- Ni at the Σ5 (001) twist grain boundary in bcc Mo, one solute atom per 0.99 nm²: r²SCAN (remark: not checked against measurements) solute segregation energy at the fracture surface, lowest-energy site of both surfaces, relative to a substitutional site in bulk Mo (negative means attraction to the surface) -1.61 eV